With r2SCAN, with faces that a learned potential relaxed and DFT didn't, we obtain for AlCuP4 (P41) a nanoparticle formation energy ΔE_f at a size of 5 nm, using slab models relaxed only with a machine-learned interatomic potential of -0.168 eV per atom.

Calculations on TiSr3N3H (Cmcm) with r2SCAN+rVV10, with faces that a learned potential relaxed and DFT didn't yield a nanoparticle formation energy ΔE_f at a size of 5 nm, using slab models relaxed only with a machine-learned interatomic potential of -1.017 eV per atom.

With r2SCAN+U, with faces that a learned potential relaxed and DFT didn't, we obtain for CuNa3F6 (Ia-3) a nanoparticle formation energy ΔE_f at a size of 5 nm, using slab models relaxed only with a machine-learned interatomic potential of -2.423 eV per atom.

Calculations on LiCu4Sn (F-43m) (face: (1 0 0)) with r2SCAN, with faces that a learned potential relaxed and DFT didn't yield a nanoparticle formation energy ΔE_f at a size of 5 nm, using slab models relaxed only with a machine-learned interatomic potential of 0.051 eV per atom.

Calculations on potassium metasilicate (Cmcm) with r2SCAN, with faces that a learned potential relaxed and DFT didn't yield a nanoparticle formation energy ΔE_f at a size of 5 nm, using slab models relaxed only with a machine-learned interatomic potential of -2.436 eV per atom.

Calculations on PdSrC4 (P6/mmm) with r2SCAN, with faces that a learned potential relaxed and DFT didn't yield a nanoparticle formation energy ΔE_f at a size of 5 nm, using slab models relaxed only with a machine-learned interatomic potential of -0.041 eV per atom.

Calculations on Ca3Ru2O7 (Cmc21) with r2SCAN, with faces that a learned potential relaxed and DFT didn't yield a nanoparticle formation energy ΔE_f at a size of 5 nm, using slab models relaxed only with a machine-learned interatomic potential of -2.126 eV per atom.

With r2SCAN, with faces that a learned potential relaxed and DFT didn't, we obtain for Sn2HfO4 (P42/mbc) a nanoparticle formation energy ΔE_f at a size of 5 nm, using slab models relaxed only with a machine-learned interatomic potential of -2.266 eV per atom.

With r2SCAN+rVV10, with faces that a learned potential relaxed and DFT didn't, we obtain for SnCuCsS3 (C2/c) a nanoparticle formation energy ΔE_f at a size of 5 nm, using slab models relaxed only with a machine-learned interatomic potential of -0.735 eV per atom.

Calculations on Ir4B5 (P63/mmc) (face: (0 0 1)) with r2SCAN, with faces that a learned potential relaxed and DFT didn't yield a nanoparticle formation energy ΔE_f at a size of 5 nm, using slab models relaxed only with a machine-learned interatomic potential of 0.029 eV per atom.

Calculations on Sc4RbB6O2 (R-3m) with r2SCAN+rVV10, with faces that a learned potential relaxed and DFT didn't yield a nanoparticle formation energy ΔE_f at a size of 5 nm, using slab models relaxed only with a machine-learned interatomic potential of -1.404 eV per atom.

With r2SCAN, with faces that a learned potential relaxed and DFT didn't, we obtain for Na2Ge3P3 (C2/m) a nanoparticle formation energy ΔE_f at a size of 5 nm, using slab models relaxed only with a machine-learned interatomic potential of -0.213 eV per atom.

Calculations on NbSc4C4Br (R-3m) with r2SCAN, with faces that a learned potential relaxed and DFT didn't yield a nanoparticle formation energy ΔE_f at a size of 5 nm, using slab models relaxed only with a machine-learned interatomic potential of -0.758 eV per atom.

With r2SCAN+rVV10, with faces that a learned potential relaxed and DFT didn't, we obtain for Cs12Br13 (C2/m) a nanoparticle formation energy ΔE_f at a size of 5 nm, using slab models relaxed only with a machine-learned interatomic potential of -1.907 eV per atom.

Calculations on Ga3Dy5O12 (Ia-3d) with r2SCAN, with faces that a learned potential relaxed and DFT didn't yield a nanoparticle formation energy ΔE_f at a size of 5 nm, using slab models relaxed only with a machine-learned interatomic potential of -3.084 eV per atom.

With PBEsol, with faces that a learned potential relaxed and DFT didn't, we obtain for lanthanum yttrium oxide (C2/m) a nanoparticle formation energy ΔE_f at a size of 5 nm, using slab models relaxed only with a machine-learned interatomic potential of -3.390 eV per atom.